[PBEsol ΔSCF on r²SCAN+rVV10 geometries] bare monoclinic-phase ZrO2 (-111) substrate, O atom (bonded to C, and to Zr of the surface; one of 2 alike) of intact adsorbed CO2, surface coverage 0.75 nm⁻² (remark: its lab check passed, but had no case like this): core-level O 1s binding energy (from the vacuum level of the adsorbate-free surface, calibrated to one measured line) = 536.52 eV, core-level O 1s binding-energy shift (relative to the substrate's own line) = 1.18 eV
[r²SCAN ΔSCF on r²SCAN+rVV10 geometries] hydroxylated (010) surface of β-Ga2O3 with OH densities of 5.8 nm⁻² (terminal) and 5.8 nm⁻² (bridging), surface O atom (bonded to 2 Ga, and to Ga of the adsorbate; 1.7 Å below the adsorbate-free surface's top heavy atom; one of 2 alike) beside the adsorbed product of the step O-H* + O-GaMe2* → (O)2GaMe* + CH4 (earlier: GaMe3 binds at O-H and loses Me as CH4), surface coverage 0.73 nm⁻² (remark: its lab check passed, but had no case like this; the product may have lower forms): core-level O 1s binding energy (from the vacuum level of the adsorbate-free surface, calibrated to one measured line) = 535.61 eV, core-level O 1s binding-energy shift (relative to the substrate's own line) = -0.13 eV, initial-state part of the O 1s shift (relative to the substrate's own line) = -0.14 eV, final-state (screening) part of the O 1s shift (relative to the substrate's own line) = 0.01 eV
[r²SCAN ΔSCF on r²SCAN+rVV10 geometries] hydroxylated m-HfO2(001) at a bridging OH coverage of 7.6 nm⁻², surface O atom (bonded to H and 2 Hf; donating an H bond to O; 0.3 Å below the adsorbate-free surface's top heavy atom) beside reacted HBr (split into Br (on Hf) and H (on O)), surface coverage 0.95 nm⁻² (remark: its lab check passed, but had no case like this; other products may be lower): core-level O 1s binding energy (from the vacuum level of the adsorbate-free surface, calibrated to one measured line) = 536.23 eV, core-level O 1s binding-energy shift (relative to the substrate's own line) = 0.93 eV, initial-state part of the O 1s shift (relative to the substrate's own line) = 0.13 eV, final-state (screening) part of the O 1s shift (relative to the substrate's own line) = 0.80 eV
[r²SCAN ΔSCF on r²SCAN+rVV10 geometries] amorphous InGaZnO4 with 6.9 OH per nm², surface O atom (bonded to 2 Zn, and to B of the adsorbate; 0.1 Å below the adsorbate-free surface's top heavy atom) beside the adsorbed product of the step O-H* + O-BCl2* → (O)2BCl* + HCl (earlier: BCl3 binds at O-H and loses Cl as HCl), coverage 0.86 per nm² (remark: its lab check passed, but had no case like this; one small patch, and a learned potential made the glass; the surface is metastable, as it has a lower form; the product may have lower forms): core-level O 1s binding energy (from the vacuum level of the adsorbate-free surface, calibrated to one measured line) = 535.85 eV, core-level O 1s binding-energy shift (relative to the substrate's own line) = 1.30 eV, initial-state part of the O 1s shift (relative to the substrate's own line) = 0.30 eV, final-state (screening) part of the O 1s shift (relative to the substrate's own line) = 1.00 eV
[HSE06 ΔSCF on r²SCAN+rVV10 geometries] α-cristobalite SiO2(101) with 4.9 single silanols per nm², O atom (in ClHO2V; bonded to H and V; accepting an H bond from O, donating an H bond to O) of the adsorbed product of the step O-VOCl2* + H2O → O-VOCl(OH)* + HCl (earlier: VOCl3 binds at O-H and loses Cl as HCl), coverage 0.61 per nm² (remark: its lab check passed, but had no case like this; the product may have lower forms): core-level O 1s binding energy (from the vacuum level of the adsorbate-free surface, calibrated to one measured line) = 537.83 eV, core-level O 1s binding-energy shift (relative to the substrate's own line) = -0.12 eV
[HSE06 ΔSCF on r²SCAN+rVV10 geometries] am-Ta2O5 with a surface OH concentration of 4.7 per nm², surface O atom (bonded to Ta, and to Si of the adsorbate; accepting an H bond from O; 1.2 Å below the adsorbate-free surface's top heavy atom) beside reacted SiCl4 (split into Cl3Si (on O) and Cl (with no bond to the surface)), surface coverage 0.79 nm⁻² (remark: its lab check passed, but had no case like this; one small patch, and a learned potential made the glass; the surface is metastable, as it has a lower form; other products may be lower): core-level O 1s binding energy (from the vacuum level of the adsorbate-free surface, calibrated to one measured line) = 535.67 eV, core-level O 1s binding-energy shift (relative to the substrate's own line) = 0.35 eV
[PBEsol ΔSCF on r²SCAN+rVV10 geometries] hydroxylated wurtzite ZnO(0001) (5.6 bridging OH/nm²), surface O atom (bonded to 2 H and Zn; donating an H bond to Cl, donating 2 H bonds to O; 0.6 Å above the adsorbate-free surface's top heavy atom) beside reacted Cl2 (split into Cl (on Zn) and Cl (on O and Zn)), surface coverage 0.92 nm⁻² (remark: its lab check passed, but had no case like this; the slab has an unscreened polarization field; the slab's own field lowers the top's lines by roughly 0.2 eV against the substrate's; other products may be lower): core-level O 1s binding energy (from the vacuum level of the adsorbate-free surface, calibrated to one measured line) = 535.70 eV, core-level O 1s binding-energy shift (relative to the substrate's own line) = 2.17 eV
[HSE06 ΔSCF on r²SCAN+rVV10 geometries] (2×1)-reconstructed Si(100) surface with each dimer atom capped by one F, O atom (in CH2O2; bonded to H and C) of reacted HCOOH (inserted into a surface Si-Si bond), surface coverage 0.85 nm⁻² (remark: other products may be lower): core-level O 1s binding energy (from the vacuum level of the adsorbate-free surface, calibrated to one measured line) = 539.36 eV
[PBEsol ΔSCF on r²SCAN+rVV10 geometries] hydroxylated hexagonal La2O3(0001) with a surface OH concentration of 10.0 × 10¹⁴ cm⁻², surface O atom (bonded to 4 La; 3.1 Å below the adsorbate-free surface's top heavy atom) beside intact adsorbed HCOOH, surface coverage 0.83 nm⁻² (remark: its lab check passed, but had no case like this; one of several forms of this termination; the surface is metastable, as it has a lower form; at best metastable, as a reacted form is lower; a bond of the surface opens; a little less sure, as it converged slowly): core-level O 1s binding energy (from the vacuum level of the adsorbate-free surface, calibrated to one measured line) = 532.05 eV
[HSE06 ΔSCF on r²SCAN+rVV10 geometries] bixbyite In2O3(111) fluorinated to 3.4 bridge-bonded F atoms nm⁻², O atom (in CHO2; bonded to C, and to In of the surface; one of 2 alike) of reacted HCOOH (split into CHO2 (on In) and H (on O)), surface coverage 0.56 nm⁻² (remark: its lab check passed, but had no case like this; other products may be lower): core-level O 1s binding energy (from the vacuum level of the adsorbate-free surface, calibrated to one measured line) = 537.60 eV, core-level O 1s binding-energy shift (relative to the substrate's own line) = 2.23 eV
[r²SCAN ΔSCF on r²SCAN+rVV10 geometries] amorphous Al2O3 with 7.2 F atoms/nm², surface O atom (bonded to 3 Al, and to Ga of the adsorbate; 2.0 Å below the adsorbate-free surface's top heavy atom) beside intact adsorbed GaEt3, surface coverage 0.90 nm⁻² (remark: its lab check passed, but had no case like this; one small patch, and a learned potential made the glass; the surface is metastable, as it has a lower form; a bond of the surface opens): core-level O 1s binding energy (from the vacuum level of the adsorbate-free surface, calibrated to one measured line) = 538.48 eV, core-level O 1s binding-energy shift (relative to the substrate's own line) = 0.76 eV, initial-state part of the O 1s shift (relative to the substrate's own line) = 0.94 eV, final-state (screening) part of the O 1s shift (relative to the substrate's own line) = -0.18 eV
[PBEsol ΔSCF on r²SCAN+rVV10 geometries] bare W(110), O atom (in CO; bonded to C, and to W of the surface) of the adsorbed product of the step Ni(CO)4 → Ni(CO)3* + CO*, coverage 0.88 per nm² (remark: its lab check passed, but had no case like this; the product may have lower forms): core-level O 1s binding energy (from the Fermi level, calibrated to one measured line) = 531.16 eV